Ge1 Si7 Sn2 (Imm2) by r2SCAN meta-GGA -> Voigt–Reuss–Hill shear modulus 54.47 GPa, VRH Young's modulus 133.1 GPa, VRH Poisson's ratio 0.222, empirically estimated Vickers hardness 8.225 GPa, isotropic aggregate VP 6.448 km/s
B1 Ga2 N1 P2 (Cm) by PET-MAD-S 1.6 (machine-learned potential) -> Voigt–Reuss–Hill shear modulus 88.37 GPa, VRH Young's modulus 215.9 GPa, VRH Poisson's ratio 0.222, empirically estimated Vickers hardness 13.34 GPa, isotropic aggregate VP 7.445 km/s, isotropic aggregate VS 4.453 km/s
Au1 Ca2 Pd1 (P4/mmm) by PET-OMAD-S (machine-learned potential) -> Voigt–Reuss–Hill shear modulus 24.13 GPa, VRH Young's modulus 63.53 GPa, elastic stiffness coefficient c11 93.10 GPa, elastic stiffness coefficient c12 33.18 GPa, elastic stiffness coefficient c13 46.25 GPa, elastic stiffness coefficient c33 81.13 GPa
Cu1 Ga2 Ta1 (P4/mmm) by PET-OMAD-S (machine-learned potential) -> Voigt–Reuss–Hill shear modulus 65.42 GPa, VRH Young's modulus 169.6 GPa, elastic stiffness coefficient c11 204.8 GPa, elastic stiffness coefficient c12 103.7 GPa, elastic stiffness coefficient c13 101.8 GPa, elastic stiffness coefficient c33 223.9 GPa
B2 Cu2 Mg1 (I4/mmm) by MACE-MPA-0 (machine-learned potential) -> Voigt–Reuss–Hill shear modulus 54.69 GPa, VRH Young's modulus 139.2 GPa, elastic stiffness coefficient c11 174.4 GPa, elastic stiffness coefficient c12 68.02 GPa, elastic stiffness coefficient c13 70.49 GPa, elastic stiffness coefficient c33 154.7 GPa
Br2 Cs1 K1 (Fm-3m) by PET-OMat-S+D3(BJ) (machine-learned potential) -> Voigt–Reuss–Hill shear modulus 6.35 GPa, VRH Young's modulus 16.86 GPa, elastic stiffness coefficient c11 34.19 GPa, elastic stiffness coefficient c12 7.36 GPa, elastic stiffness coefficient c44 3.65 GPa, VRH Poisson's ratio 0.328
Ta10MoW (C2/m) by PET-MAD-S 1.6 (machine-learned potential) -> Voigt–Reuss–Hill shear modulus 48.54 GPa, VRH Young's modulus 131.3 GPa, highest Γ-point phonon frequency of the simulation cell 184.1 cm-1, excess enthalpy over a mechanical mixture of P2/m Ta5Mo and P2/m Ta5W 0.130 meV/atom, VRH Poisson's ratio 0.353, isotropic aggregate VP 3.611 km/s
Ru7Ir (Fmm2) by MACE-MPA-0 (machine-learned potential) -> Voigt–Reuss–Hill shear modulus 222.1 GPa, VRH Young's modulus 555.2 GPa, VRH Poisson's ratio 0.250, isotropic aggregate VP 7.050 km/s, isotropic aggregate VS 4.071 km/s, θD from the mean sound velocity 559.1 K
Cu2 Fe1 Ga4 (I4/mmm) by HSE06 hybrid DFT -> Voigt–Reuss–Hill shear modulus 60.65 GPa, VRH Young's modulus 155.0 GPa, elastic stiffness coefficient c11 225.4 GPa, elastic stiffness coefficient c12 42.61 GPa, elastic stiffness coefficient c13 81.83 GPa, elastic stiffness coefficient c33 185.0 GPa
In1 Sc2 Zn1 (Cmcm) by PET-OMAD-S (machine-learned potential) -> Voigt–Reuss–Hill shear modulus 33.12 GPa, VRH Young's modulus 86.43 GPa, VRH Poisson's ratio 0.305, isotropic aggregate VP 4.570 km/s, isotropic aggregate VS 2.422 km/s, θD from the mean sound velocity 297.6 K
Au1 Cd1 Cu1 Si1 Te4 (I-4) by DFT (PBEsol) -> Voigt–Reuss–Hill shear modulus 19.70 GPa, VRH Young's modulus 52.82 GPa, highest Γ-point phonon frequency of the simulation cell 336.7 cm-1, excess enthalpy over a mechanical mixture of I-42m Cu2CdSiTe4 and I-42m Au2CdSiTe4 -0.862 meV/atom, VRH Poisson's ratio 0.341, isotropic aggregate VP 3.514 km/s
O1 Sc1 Se2 Y1 (P4/nmm) by MACE-MPA-0 (machine-learned potential) -> Voigt–Reuss–Hill shear modulus 35.82 GPa, VRH Young's modulus 92.24 GPa, elastic stiffness coefficient c11 139.9 GPa, elastic stiffness coefficient c12 54.19 GPa, elastic stiffness coefficient c13 39.23 GPa, elastic stiffness coefficient c33 113.1 GPa